{"compound": "Pb2HfTiO6", "space_group": "I4mm, no. 107", "method": "RPBE", "hole mass (harmonic mean over directions) [m_e]": 0.531}
{"compound": "MgZn3O4", "space_group": "P3m1, no. 156", "system": "+1.6% biaxial strain parallel to (0001)", "method": "WC", "hole mass (harmonic mean over directions) [m_e]": 0.609}
{"compound": "wurtzite magnesium telluride", "space_group": "P6_3mc, no. 186", "system": "-1.5% biaxial strain parallel to (10-10)", "method": "r²SCAN+SOC", "hole mass (harmonic mean over directions) [m_e]": 0.472}
{"compound": "rhombohedral perovskite potassium metaniobate", "system": "uniaxially strained by +2% along [11-20]", "method": "PBEsol", "remark": "doubtful", "hole mass (harmonic mean over directions) [m_e]": 1.528}
{"compound": "PX-phase lead(II) titanate", "system": "+1% biaxial strain parallel to (001)", "method": "PBEsol", "hole mass (harmonic mean over directions) [m_e]": 1.136, "energy relative to the unstrained cell [meV/atom]": 0.483, "mean in-plane stress, positive in tension [GPa]": 0.839}
{"compound": "Y3Si6N11", "space_group": "P4bm", "system": "-2.25% biaxial strain in the (110) plane", "method": "TPSS", "hole mass (harmonic mean over directions) [m_e]": 1.489}
{"compound": "Sc2Se2Te", "system": "ultrathin sheet", "method": "PBEsol", "hole mass (harmonic mean over directions) [m_e]": 0.171}
{"compound": "HfTiSi2O8", "space_group": "Pmmm, no. 47", "system": "-4.5% biaxial strain parallel to (010)", "method": "GLLB-SC", "hole mass (harmonic mean over directions) [m_e]": 2.393}
{"compound": "Cd4HfSnO8", "space_group": "P2/m, no. 10", "system": "external pressure of 5 GPa", "method": "PBE", "remark": "doubtful", "hole mass (harmonic mean over directions) [m_e]": 1.499}
{"compound": "Li2NbTaO6", "space_group": "R3, no. 146", "method": "GLLB-SC", "remark": "doubtful", "hole mass (harmonic mean over directions) [m_e]": 2.055}
{"compound": "willemite-II trisilicon tetranitride", "space_group": "I-43d, no. 220", "system": "(111) plane strained biaxially by +2.4%, remaining dimensions unchanged", "method": "GFN1-xTB (tight binding)", "remark": "doubtful", "hole mass (harmonic mean over directions) [m_e]": 2.447}
{"compound": "Al3PAs2", "space_group": "P3m1", "method": "PW91", "hole mass (harmonic mean over directions) [m_e]": 0.275}